First-principles data

We ran AM05 on TlInAl2Po4 (space group P4/mcc) (remark: doubtful: it includes the strain energy of another functional's geometry) and found that its energy difference ΔE with respect to the I422 ordered configuration is -0.489 meV/atom.